Crystal & Symmetry & Method & Result \\
\hline
Be3CuMgLi & P6_3mc & r2SCAN & volume 12 Å³ per atom \\
Li3AgMoO5 & Cc & r2SCAN+rVV10 & formation energy -1.9 eV per atom \\
BeCo2Sc & Fm-3m & r2SCAN & density 6.10 g/cm³; cohesive energy 4.33 eV/atom; states at Fermi level 0.823 per eV per atom \\
Ga2ScTlO6 & Cm & r2SCAN & mean electron effective mass 0.32 electron masses \\